formula	symmetry	system	theory	remark	electron affinity [eV]
(103) Mg$_{2}$NiO$_{3}$ surface	#71	top layer Mg$_{2}$NiO$_{3}$, then Mg$_{2}$NiO$_{3}$, from the bulk band edges	DFT-HSE06	-	0.35
(110) Ba$_{2}$PdO$_{3}$ surface	#71	top layer O, then Ba$_{2}$PdO$_{2}$, from the bulk band edges	DFT-r2SCAN	-	4.15
(011) SnGe$_{3}$O$_{8}$ surface	#71	top layer 2 O, then SnGe, from the bulk band edges	DFT-r2SCAN	-	6.24
Cu2MnGeS4	Pmn21	(110) surface, ending in MnS over CuS, from the bulk band edges	DFT-r2SCAN	-	3.97
(20$\bar{1}$) InGeS$_{3}$ surface	#12	top layer S, then InS, from the bulk band edges	r²SCAN+rVV10	-	4.83
(10$\bar{1}$0) MgZn$_{4}$Se$_{5}$ surface	#156	top layer Mg$_{2}$Zn$_{3}$Se$_{5}$, then Zn$_{5}$Se$_{5}$, from the bulk band edges	DFT-HSE06	-	3.68
Sb4SiTe7	P-3m1	(0001) surface, ending in Te over Sb, Te and Sb, from the bulk band edges	r²SCAN+rVV10	-	4.27
Nd3Au3Bi4	I-43d	(100) surface, ending in NdAu over 2 Bi, from the bulk band edges	DFT-HSE06	4f levels left out	3.49
BaLaCuS3	Pnma	(001) surface, ending in Ba over S, from the bulk band edges	DFT-r2SCAN	-	1.91
(100) spinel MnRh$_{2}$O$_{4}$ surface	-	top layer half a layer of Mn, then 2 O, from the bulk band edges	DFT-HSE06	-	2.59
(001) Ag$_{2}$HgSiSe$_{4}$ surface	#121	top layer half a layer of Ag, then 2 Se, from the bulk band edges	r²SCAN+rVV10	-	4.77
(210) GaAl$_{3}$As$_{4}$ surface	#215	top layer half a layer of Al, then half a layer of As, Al (out of GaAl) and 2 As, from the bulk band edges	DFT-r2SCAN	-	3.90
(001) scheelite-type CaMoO$_{4}$ surface	-	top layer 2 O, then CaMo, from the bulk band edges	DFT-r2SCAN	-	3.99
(110) Rb$_{4}$Zr$_{6}$CCl$_{18}$ surface	#12	top layer Rb, then Cl and Cl, from the bulk band edges	r²SCAN+rVV10	-	3.20
(14$\bar{5}$0) CsBrF$_{6}$ surface	#148	top layer 2 F (out of CsBrF$_{6}$), then CsBrF$_{4}$ (out of CsBrF$_{6}$) and CsBrF$_{6}$, from the bulk band edges	DFT-HSE06	-	3.66
(010) HgCdS$_{2}$ surface	#31	top layer CdS, then CdS, from the bulk band edges	r²SCAN+rVV10	-	5.45
(101) Np(P$_{2}$S$_{6}$)$_{2}$ surface	#88	top layer 2 S, then S and P, from the bulk band edges	DFT-HSE06	-	5.02
(201) HfGe$_{2}$F$_{8}$ surface	#12	top layer Ge, then 2 F and F, from the bulk band edges	DFT-HSE06	-	1.75
(111) half-Heusler TiRhSb surface	-	top layer Ti, then Rh, from the bulk band edges	DFT-r2SCAN	-	2.94
YBi(AsO4)2	I-4m2	(110) surface, ending in 2 O over BiAs, from the bulk band edges	DFT-HSE06	-	3.57
(33$\bar{1}$) MgBe$_{2}$S$_{3}$ surface	#9	top layer S, then MgBe$_{2}$S, from the bulk band edges	DFT-HSE06	-	2.92
(010) Sr$_{2}$Ga$_{2}$S$_{5}$ surface	#61	top layer S, then S and 2 Sr, from the bulk band edges	DFT-r2SCAN	-	2.09
(010) KCaBr$_{3}$ surface	#62	top layer half a layer of KBr, then Br, from the bulk band edges	DFT-HSE06	-	1.32
(001) Cs$_{2}$KTiF$_{6}$ surface	#71	top layer F, then 2 Cs, from the bulk band edges	r²SCAN+U	-	0.67